Simulation summary

When Pt$_{2}$S$_{4}$Se$_{2}$Sn in P3m1, No. 156 is calculated with rVV10 (remark: doubtful: the gap is so narrow that the bands may be inverted), the directionally averaged hole effective mass (harmonic mean) is 0.788 m0.
We ran DFT-PBEsol on In$_{2}$P$_{2}$Sr in R$\bar{3}$m, No. 166 (remark: doubtful: the gap is so narrow that the bands may be inverted) and found that its directionally averaged hole effective mass (harmonic mean) is 0.069 m0.
When Cd$_{3}$P$_{3}$S$_{2}$Sc$_{3}$Se in Cm, No. 8 is calculated with BEEF-vdW (remark: doubtful), the directionally averaged hole effective mass (harmonic mean) is 2.025 m0.
When BaSrMgAs2 in Cmc21 is calculated with DFT-r2SCAN, the directionally averaged hole effective mass (harmonic mean) is 0.492 m0.
We ran DFT-PBEsol on Cs$_{2}$Mg$_{2}$PSb in P4mm, No. 99 and found that its directionally averaged hole effective mass (harmonic mean) is 0.579 m0, its isotropic shear modulus μ (Hill approximation) is 15.48 GPa, its Hill-averaged Young's modulus is 37.19 GPa, its elastic constant C$_{11}$ is 54.72 GPa and its elastic constant C$_{12}$ is 6.59 GPa.
We ran DFT-r2SCAN on BeHg3S4 in P-43m and found that its directionally averaged hole effective mass (harmonic mean) is 0.885 m0.
We ran DFT-r2SCAN on As$_{2}$KMg$_{2}$Rb in P4mm, No. 99 and found that its directionally averaged hole effective mass (harmonic mean) is 0.660 m0.
When F$_{6}$HfZn in R$\bar{3}$, No. 148 is calculated with TASK (remark: doubtful), the directionally averaged hole effective mass (harmonic mean) is 1.899 m0.
When H$_{2}$Sr$_{2}$Te in I4/mmm, No. 139 is calculated with LMBJ, the directionally averaged hole effective mass (harmonic mean) is 0.708 m0.
When Br$_{4}$InNa$_{2}$Tl in P2/m, No. 10 is calculated with DFT-r2SCAN, the directionally averaged hole effective mass (harmonic mean) is 0.843 m0.
When S$_{4}$SeZn$_{5}$ in Cm, No. 8 is calculated with WC, the directionally averaged hole effective mass (harmonic mean) is 0.364 m0.
When AgBaBiSe$_{3}$ in P2$_{1}$/m, No. 11 is calculated with SCAN+rVV10, the directionally averaged hole effective mass (harmonic mean) is 1.314 m0.
When As$_{2}$Ir$_{2}$SeTe in P2$_{1}$, No. 4 is calculated with DFT-PBEsol, the directionally averaged hole effective mass (harmonic mean) is 0.374 m0, the isotropic shear modulus μ (Hill approximation) is 99.11 GPa, the Hill-averaged Young's modulus is 247.7 GPa, the maximum phonon frequency at Γ (simulation cell) is 266.7 1/cm, the energy of mixing ΔE$_{mix}$ (reference states: IrAsTe and IrAsSe, both in space group P213) is 26.27 meV/atom and the Poisson's ratio (Voigt–Reuss–Hill average) is 0.250.
We ran DFT-PBEsol on Y3LuO8 in Cm (remark: doubtful) and found that its directionally averaged hole effective mass (harmonic mean) is 2.124 m0.
When MgZn5Se6 in P3m1 is calculated with N12, the directionally averaged hole effective mass (harmonic mean) is 0.334 m0.
We ran DFT-r2SCAN on SrSb2HfO6 in R3 (remark: doubtful) and found that its directionally averaged hole effective mass (harmonic mean) is 3.716 m0.
When BaBiHgK in F$\bar{4}$3m, No. 216 is calculated with MN15-L, the directionally averaged hole effective mass (harmonic mean) is 0.439 m0.
When AsF$_{2}$O$_{6}$PTi in P3m1, No. 156 is calculated with HLE17 (remark: doubtful), the directionally averaged hole effective mass (harmonic mean) is 2.425 m0.
We ran r2SCAN+D3(BJ)-ATM+SOC on YVS4 in P-1 (remark: doubtful) and found that its directionally averaged hole effective mass (harmonic mean) is 1.600 m0.
When RbScTe$_{2}$ in P$\bar{3}$m1, No. 164 is calculated with DFT-PBEsol, the directionally averaged hole effective mass (harmonic mean) is 0.262 m0, the isotropic shear modulus μ (Hill approximation) is 18.76 GPa, the Hill-averaged Young's modulus is 47.22 GPa, the elastic constant C$_{11}$ is 55.54 GPa and the elastic constant C$_{12}$ is 20.21 GPa.
We ran DFT-r2SCAN on CaCsH$_{4}$Rb in I4mm, No. 107 and found that its directionally averaged hole effective mass (harmonic mean) is 1.248 m0.
We ran DFT-r2SCAN on CaCl$_{6}$MgTl$_{2}$ in R$\bar{3}$, No. 148 and found that its directionally averaged hole effective mass (harmonic mean) is 2.018 m0.
We ran r2SCAN+SOC on Cu4TiTe2S2 in Fmm2 (remark: doubtful) and found that its directionally averaged hole effective mass (harmonic mean) is 0.731 m0.
We ran DFT-PBEsol on AsCa$_{2}$NaO in P4/mmm, No. 123 and found that its directionally averaged hole effective mass (harmonic mean) is 0.183 m0, its isotropic shear modulus μ (Hill approximation) is 49.00 GPa, its Hill-averaged Young's modulus is 116.4 GPa, its elastic constant C$_{11}$ is 135.6 GPa and its elastic constant C$_{12}$ is 38.91 GPa.